Crystal, Symmetry, System, Method, Work function φ [eV]
MgSiN2, R-3m, "(10-10) surface, 6.5 Å film", PBE, 4.64
(1 0 0) CuZnAl4 surface, "I422, #97", 12.4 Å film, PBEsol, 4.36